rev-vdW-DF2//r2SCAN+rVV10 gives the etch reaction Cu(s) + 2 HCl(g) + 2 NH3(g) → CuCl2(NH3)2(g) + H2(g) of Cu (bulk) in Fm-3m (remark: only r2SCAN+rVV10 has a lab check's verdict) an overall reaction energy per atom removed of -0.63 eV.
HSE06 on r2SCAN geometries predicts that an O atom (bonded to 3 Ga and 1 Zn; 2.57 Å from the defect) at an O vacancy (charge 0; the missing O was bonded to 3 Ga; nearest metals Ga at 1.4 Å, Ga at 1.5 Å, Ga at 2.1 Å, Ga at 3.2 Å and Ga at 3.3 Å) in amorphous oxide of Ga and Zn in the atomic ratio 5:1 (remark: such values missed their lab check; a learned potential made the glass) has a quadrupole coupling C_Q of ¹⁷O of 1.39 MHz.
r2SCAN + T-matrix and Boltzmann transport predicts that Ta on Ga's site in β-Ga2O3 in C2/m (octahedral Ga site, charge +2, no free-carrier scattering, 1e20 defects/cm³) (remark: this method missed its lab check on dopants that give free carriers) has a mean phonon-defect scattering rate from the mass change alone (1.5 THz) of 1.6 ns⁻¹, a mean phonon-defect scattering rate from the mass change alone (2 THz) of 8.9 ns⁻¹, a mean phonon-defect scattering rate from the mass change alone (3 THz) of 79 ns⁻¹, a mean phonon-defect scattering rate from the mass change alone (4 THz) of 53 ns⁻¹ and a mean phonon-defect scattering rate from the mass change alone (6 THz) of 26 ns⁻¹.
r2SCAN+rVV10 gives the reaction Ga(CH3)* + F* + CH4(g) → Ga(CH3)2* + HF(g) at a top Ga atom (originally bonded to 3 N and 3 F) on GaN(0001), with three F for every four top Ga atoms (1.40 nm² supercell) (remark: not checked against measurements; a state may be metastable; the polar slab has an unscreened field) a reaction energy of the ligand's uptake of 3.51 eV.
B2GP-PLYP-D3(BJ)//ωB97X-D3(BJ) predicts that gaseous MoFCl3 (name: trichlorofluoromolybdenum) (remark: not checked against measurements) has a vertical ionization energy of 8.93 eV, an adiabatic ionization energy of 8.80 eV, a vertical electron affinity of 1.63 eV, an adiabatic electron affinity of 2.55 eV and an anion vertical detachment energy of 3.49 eV.
binary-encounter-Bethe (BEB) theory on Hartree-Fock orbitals with an ωB97M-V threshold predicts that gaseous Mo(PMe3) (name: (trimethylphosphine)molybdenum) (remark: not checked against measurements; Hartree-Fock's electronic state may differ from DFT's; a ground state's spin is unsure) has a total electron-impact ionization cross section at 8 eV of 1.87 Å², a total electron-impact ionization cross section at 10 eV of 3.18 Å², a total electron-impact ionization cross section at 12 eV of 4.57 Å², a total electron-impact ionization cross section at 15 eV of 6.59 Å², a total electron-impact ionization cross section at 20 eV of 10.3 Å² and a total electron-impact ionization cross section at 30 eV of 15.2 Å².
HSE06 (partly with r2SCAN force constants) + T-matrix and Boltzmann transport predicts that Zr on Zn's site in wurtzite ZnO in P63mc (charge +2, no free-carrier scattering, 1e20 defects/cm³) (remark: the same calculation in r2SCAN missed its lab check on dopants that give free carriers; the change in the bonds probably reaches beyond the atoms calculated; the longest shear waves are probably too slow) has a mean phonon-defect scattering rate from the mass change alone (0.5 THz) of 0.0017 ns⁻¹ and a mean phonon-defect scattering rate from the mass change alone (1 THz) of 0.028 ns⁻¹.
harmonic transition-state theory on r2SCAN+rVV10//rev-vdW-DF2 predicts that the reaction SiO* → O* + Si* on Mo(111) (remark: the same calculation in rev-vdW-DF2 missed its lab check on barriers) has a log10 of the forward rate constant in s⁻¹ (200 °C) of 7.5, a log10 of the forward rate constant in s⁻¹ (300 °C) of 8.4, a log10 of the forward rate constant in s⁻¹ (400 °C) of 9.1, a log10 of the backward rate constant in s⁻¹ (300 °C, per site at unit coverages) of 4.2 and a log10 of the reaction probability per collision from the gas (300 °C) of 0.0.